rigid-ion Morse (force field) run on MgGeO3 (C2/m) finished: polycrystalline shear modulus in the Voigt-Reuss-Hill approximation = 66.73 GPa, Hill-averaged Young's modulus = 169.7 GPa, highest Γ-point phonon frequency of the simulation cell = 886.1 cm^-1, Poisson's ratio (Hill) = 0.271, longitudinal wave speed c_L in a polycrystal = 6.997 km s⁻¹, polycrystalline transverse sound velocity = 3.919 km s⁻¹ [observed: MgGeO3 (ilmenite structure, R-3): longitudinal speed of sound 7.97 km/s (polycrystal), transverse speed of sound 4.21 km/s (polycrystal)]